DFT results

Crystal & Symmetry & Functional & Volume [Å³/atom] \\
\hline
orthorhombic ordered Ba0.75Ca0.25Tb2PdO5 & #30 & DFT (r2SCAN) & 13.9 \\
Bi2Hg5Si4F36 & P-3 & HSE06+D3 & 13.4 \\
hexagonal Y2Ni2I & #187 & r²SCAN+rVV10 & 22.7 \\
trigonal OsPt3B & #164 & DFT (r2SCAN) & 13.3 \\
CsRbIrGe & P3m1 & DFT (r2SCAN) & 36.8 \\
trigonal Mg2ZnO3 & #164 & DFT (r2SCAN) & 9.4 \\
orthorhombic LaNiSi2 & #63 & DFT (r2SCAN) & 18.0 \\
orthorhombic K2Ag2ZrTe4 & #21 & r²SCAN+rVV10 & 33.1 \\
monoclinic Th(NH2)N & #14 & r²SCAN+rVV10 & 11.1 \\
trigonal Ca2O(OH)2 & #164 & r²SCAN+rVV10 & 11.7 \\
monoclinic Sr2InN & #6 & r²SCAN+rVV10 & 26.3 \\
KAlPH & P3m1 & r²SCAN+rVV10 & 19.9 \\